Q: What does DFT-LDA give for Cl3Ga (P-1) (remark: without LO-TO splitting)?
A: The maximum zone-center phonon frequency (no LO-TO splitting) is 452 1/cm.